First-principles data

Calculations on the gas-phase dissociation BMe2(NSi2H6) → BMe(NSi2H6) + CH3 with r2SCAN-D4//ωB97X-D3(BJ) (remark: not checked against measurements) yield an energy required to break the bond at T = 0 K of 3.97 eV.
Calculations on the gas-phase dissociation Ru(allyl)Br(CO) → Ru(allyl)(CO) + Br with r2SCAN-D4//ωB97X-D3(BJ) (remark: not checked against measurements) yield an energy required to break the bond at T = 0 K of 3.66 eV.
Calculations on cleavage of the WH5–H bond in gas-phase WH6 with B2GP-PLYP-D3(BJ)//ωB97X-D3(BJ) (remark: not checked against measurements) yield an energy required to break the bond at T = 0 K of 2.69 eV.
Calculations on the gas-phase dissociation Mo(iPr)Cl5 → MoCl5 + iPr with PBE0-D3(BJ)//ωB97X-D3(BJ) (remark: not checked against measurements) yield an energy required to break the bond at T = 0 K of 0.42 eV.
With B2GP-PLYP-D3(BJ)//ωB97X-D3(BJ), we obtain for the gas-phase dissociation Ti(NEt2)2 → Ti(NEt2) + NEt2 (remark: not checked against measurements; a ground state's spin is unsure; an electronic state is unsure) an energy required to break the bond at T = 0 K of 3.65 eV.
With PBE0-D3(BJ)//ωB97X-D3(BJ), we obtain for the gas-phase dissociation AlMe2(OCH2CF3) → AlMe(OCH2CF3) + CH3 (remark: not checked against measurements) an energy required to break the bond at T = 0 K of 3.41 eV.
Calculations on the gas-phase dissociation Ru(allyl)(cod) → Ru(allyl) + cod (cod: 1,5-cyclooctadiene) with B2GP-PLYP-D3(BJ)//ωB97X-D3(BJ) (remark: not checked against measurements) yield an energy required to break the bond at T = 0 K of 3.32 eV.
With r2SCAN-D4//ωB97X-D3(BJ), we obtain for cleavage of the GeCl2–I bond in gas-phase GeCl2I (remark: not checked against measurements) an energy required to break the bond at T = 0 K of 0.99 eV.
With PBE0-D3(BJ)//ωB97X-D3(BJ), we obtain for cleavage of the MoCl2–S bond in gas-phase MoSCl2 (remark: not checked against measurements) an energy required to break the bond at T = 0 K of 4.52 eV.
Calculations on the gas-phase dissociation BCl3(PMe3) → BCl2(PMe3) + Cl with ωB97M-V//ωB97X-D3(BJ) (remark: not checked against measurements) yield an energy required to break the bond at T = 0 K of 4.74 eV.
With ωB97M-V//ωB97X-D3(BJ), we obtain for the gas-phase dissociation Rh(CO)(N2) → Rh(N2) + CO (remark: not checked against measurements) an energy required to break the bond at T = 0 K of 1.90 eV.
Calculations on the removal of CF3 from gaseous PH(CF3) to leave PH with CCSD(T)//ωB97X-D3(BJ) (remark: not checked against measurements) yield an energy required to break the bond at T = 0 K of 2.81 eV.
With r2SCAN-D4//ωB97X-D3(BJ), we obtain for cleavage of the GaFBr–F bond in gas-phase GaF2Br (remark: not checked against measurements) an energy required to break the bond at T = 0 K of 5.05 eV.
Calculations on cleavage of the CHClI–F bond in gas-phase CHFClI with CCSD(T)//ωB97X-D3(BJ) (remark: not checked against measurements) yield an energy required to break the bond at T = 0 K of 4.51 eV.
With r2SCAN-D4//ωB97X-D3(BJ), we obtain for cleavage of the Fe(CO)3–Cl bond in gas-phase FeCl(CO)3 (remark: not checked against measurements; a ground state's spin is unsure) an energy required to break the bond at T = 0 K of 3.45 eV.
With B2GP-PLYP-D3(BJ)//ωB97X-D3(BJ), we obtain for cleavage of the Rh(CO)3–Cl bond in gas-phase RhCl(CO)3 (remark: not checked against measurements) an energy required to break the bond at T = 0 K of 3.59 eV.
With r2SCAN-D4//ωB97X-D3(BJ), we obtain for the gas-phase dissociation BMe(OMe)2 → B(OMe)2 + CH3 (remark: not checked against measurements) an energy required to break the bond at T = 0 K of 4.17 eV.
Calculations on the gas-phase dissociation Ti(NEtMe)2 → Ti(NEtMe) + NEtMe with PBE0-D3(BJ)//ωB97X-D3(BJ) (remark: not checked against measurements; a ground state's spin is unsure) yield an energy required to break the bond at T = 0 K of 3.45 eV.
Calculations on the removal of SiH3 from gaseous Hf(SiH3)Cl3 to leave HfCl3 with CCSD(T)//ωB97X-D3(BJ) (remark: not checked against measurements) yield an energy required to break the bond at T = 0 K of 2.65 eV.
With B2GP-PLYP-D3(BJ)//ωB97X-D3(BJ), we obtain for the gas-phase dissociation WO2(OEt)2 → WO2(OEt) + OEt (remark: not checked against measurements; a structure keeps a stray imaginary mode) an energy required to break the bond at T = 0 K of 4.76 eV.
With B2GP-PLYP-D3(BJ)//ωB97X-D3(BJ), we obtain for the removal of O2CH from gaseous TiCl3(O2CH) to leave TiCl3 (remark: not checked against measurements) an energy required to break the bond at T = 0 K of 4.30 eV.
Calculations on cleavage of the WO(NH2)–O bond in gas-phase WO2(NH2) with ωB97M-V//ωB97X-D3(BJ) (remark: not checked against measurements) yield an energy required to break the bond at T = 0 K of 7.39 eV.
With r2SCAN-D4//ωB97X-D3(BJ), we obtain for the gas-phase dissociation MgClI → MgCl + I (remark: not checked against measurements) an energy required to break the bond at T = 0 K of 3.35 eV.
With ωB97M-V//ωB97X-D3(BJ), we obtain for the gas-phase dissociation HNsBu2 → CH3CH2CH(CH3)NHC(CH3)CH2CH3 + H (parent molecule: di-sec-butylamine) (remark: not checked against measurements) an energy required to break the bond at T = 0 K of 3.80 eV.